DFT results

formula & symmetry & functional & band-gap energy (hybrid DFT, r2SCAN0) [eV] \\
\hline
Rb2LiCoF6 & R-3m & r2SCAN0 & 5.21 \\